monoclinic ZrO2 in P21/c, Mn on Zr's site, charge -1, spin 2, about C1 symmetry, nucleus: O with 3 Zr at 2.09 to 2.19 Å and 1 Mn at 2.28 Å, 2.28 Å from the atom with the most spin by HSE06 → site-projected net spin of p character (PAW sphere) 0.028 electrons
Cl-covered Si$_{0.5}$Ge$_{0.5}$(100) surface (2×1, 1 Cl on each dimer atom), etch step (*Si)GeCl3 → *SiCl + GeCl2(g) (GeCl2 leaving; once the site has reacted with 2 Cl2), at the Ge that starts bonded to Cl at 2.18, Cl at 2.18, Cl at 2.20, Cl at 2.77 and Si at 2.53 Å, whose 2.18 Å bond breaks, whose 2.53 Å bond breaks, 1.22 nm² cell by HSE06-D3(BJ)//r2SCAN+rVV10 with a ωB97M-V cluster correction (remark: not checked against measurements; includes the strain of a crowded layer; may include the relief of strain in an etched pit; one random arrangement of the alloy; other bonds change too) → ΔE to the adsorbed products, before desorption -0.69 eV